Computed values

- gallium zinc oxide (amorphous, 5 Ga per 1 Zn), metal with a share of the trapped electrons at interstitial H (charge -1; with two electrons trapped on metals): r2SCAN meta-GGA (remark: such values missed their lab check; a learned potential made the glass; some sites may ionize in a larger cell; some sites aren't minima in HSE06; most sites include a lasting rearrangement of the glass) size of the quadrupole coupling C_Q of ⁷¹Ga (mean over 57 sites where that is Ga) 27.1 MHz, size of the quadrupole coupling C_Q of ⁷¹Ga (lowest of 57 sites where that is Ga) 15.5 MHz, size of the quadrupole coupling C_Q of ⁷¹Ga (highest of 57 sites where that is Ga) 42.3 MHz, scatter (1σ) of the size of the quadrupole coupling C_Q of ⁷¹Ga (over 57 sites where that is Ga) 5.8 MHz, size of the quadrupole coupling C_Q of ⁷¹Ga (mean over the 49 sites where it's bonded to 3 O) 27.0 MHz, size of the quadrupole coupling C_Q of ⁷¹Ga (mean over the 8 sites where it's bonded to 4 O) 27.7 MHz